Computed values

Crystal & Theory & Remark & Log10 of the desorption rate constant in s⁻¹ (200 °C) & Log10 of the desorption rate constant in s⁻¹ (300 °C) & Log10 of the desorption rate constant in s⁻¹ (400 °C) \\
\hline
AlH$_2$F adsorbed on the Al-terminated Ni$_2$Al$_3$(10$\bar{1}$1) surface & detailed balance with unit sticking on optB88-vdW//rev-vdW-DF2 & the same calculation in rev-vdW-DF2 missed its lab check on binding energies & -7.1 & -2.9 & 0.0 \\
Ir(100) with adsorbed CH$_2$CHCCH & detailed balance with unit sticking on rev-vdW-DF2 & this method missed its lab check on binding energies & -28.2 & -19.9 & -14.1 \\